First-principles data

compound	space group	system	experimental value	functional	result
TiNb$_{2}$	P2$_{1}$/m	spin-orbit: if heavy	-	anisotropic Eliashberg theory in r2SCAN	superconducting temperature by anisotropic Eliashberg theory in r2SCAN, with any correction for spin-orbit coupling 13.6 K
AgBiSnS3	P3m1	-	-	r2SCAN+rVV10	bulk modulus 60 GPa
AgSb$_{2}$As	P4mm	-	-	DFT (r2SCAN)	spin polarisation of the current, negative for the minority spin 0.00 %; lowest plasma frequency of any direction 5.40 eV; highest plasma frequency of any direction 6.17 eV; resistivity times mean free path 14.2 10⁻¹⁶ Ω m²; resistivity times mean free path, along the best axis 13.2 10⁻¹⁶ Ω m²; resistivity times mean free path, along the worst axis 16.9 10⁻¹⁶ Ω m²
LiGa$_{2}$Ge$_{2}$	P3m1	-	-	a learned potential, on a structure that the potential relaxed and DFT didn't	volume by a learned potential, on a structure that it relaxed and DFT didn't 19.64 Å³ per atom; formation energy by a learned potential, on a structure that it relaxed and DFT didn't -0.112 eV per atom; energy above rivals by a learned potential, on a structure that it relaxed and DFT didn't 72 meV per atom
BiIn$_{7}$Sb$_{2}$Te$_{6}$	P3m1	-	-	hybrid DFT (HSE06)	calculated least direct gap 0.30 eV; density 5.55 g/cm³; energy above competing phases 28 meV/atom
rhombohedral aluminum carbide	R$\bar{3}$m	-	-	DD-RSH-CAM	calculated excess of the least direct gap over the band gap by DD-RSH-CAM 0.74 eV
Ca2Ta2O6F	Fd-3m	-	-	DFT (r2SCAN)	magnetic moment 0.1 μB per atom
KSbS2	C2/c	-	-	DFT (r2SCAN)	bulk modulus 19 GPa
FeF3	P6322	wavelength: 193	-	HSE06 with independent particles	absorption coefficient at 193 nm on HSE06's bands 33.60 per μm; electronic permittivity by independent particles on HSE06's bands 2.52; Abbe number on HSE06's bands 35.5
KCdBr$_{3}$	R$\bar{3}$	-	-	r2SCAN+rVV10	density 3.95 g/cm³; cohesive energy 2.72 eV/atom
La$_{2}$C$_{2}$N	I4$_{1}$/amd	-	-	DFT (r2SCAN)	density 5.98 g/cm³; energy above competing phases 74 meV/atom; cohesive energy 6.31 eV/atom; states at Fermi level 0.25 per eV per atom
Sr$_{4}$La$_{4}$Al$_{6}$WSiO$_{24}$	R3	-	-	DFT (r2SCAN)	magnetic moment 0.0 μB per atom
hafnium disilicide (HfSi$_{2}$)	Fddd	-	-	DFT-PBEsol	formation energy -0.6 eV per atom
ZnWN$_{2}$	P3m1	-	-	hybrid DFT (HSE06)	calculated band gap 0.4 eV
metaboric acid (HBO$_{2}$)	Cc	-	HBO2 (II, P21/c): static permittivity 4.21 (ceramic, microwave frequency, cold sintered, 94.5% dense)	DFT (r2SCAN)	static dielectric constant 6
AgUS$_{3}$	Pnma	-	-	DFT (r2SCAN)	calculated Kane energy of the transition across the least direct gap 0.14 eV
CoNiP$_{6}$	C2/m	(10$\bar{1}$)-oriented surface, NM calculation	-	DFT (r2SCAN)	surface energy 1.0 J/m²
CuCmO$_{2}$	R$\bar{3}$m	temperature: 300, grain: 50	-	r2SCAN+U	share of the heat-carrying phonons' scattering that is by four-phonon collisions at 300 K by the Boltzmann equation in r2SCAN+U 18.1 %; free path beyond which half of the heat is carried at 300 K by the Boltzmann equation in r2SCAN+U 14.0 nm; share of the lattice thermal conductivity in r2SCAN+U at 300 K that is left in grains of 50 nm 66 %
dimolybdenum boride (Mo$_{2}$B)	I4/m	-	Mo2B (I4/mcm): density 9.31 g/cm³ (X-ray density)	DFT (r2SCAN)	density 9.23 g/cm³; energy above competing phases 16 meV/atom; cohesive energy 6.13 eV/atom; states at Fermi level 0.66 per eV per atom
Sr$_{2}$ZnSbO$_{6}$	Fm$\bar{3}$m	-	-	DFT (r2SCAN)	shear modulus 59 GPa; Young's modulus 153 GPa
ZnGa2SnAs4	I-42m	(211) surface	-	r2SCAN+rVV10	surface energy 0.9 J/m²
Mg$_{5}$Al$_{6}$O$_{14}$	P$\bar{1}$	-	-	DFT (r2SCAN)	calculated least direct gap 5.73 eV
Zn$_{2}$MnS$_{3}$	Imm2	-	-	hybrid DFT (HSE06)	calculated band gap 3.4 eV
Ag$_{2}$ZnO$_{2}$	P4$_{1}$2$_{1}$2	-	-	hybrid DFT (HSE06)	calculated least direct gap 1.31 eV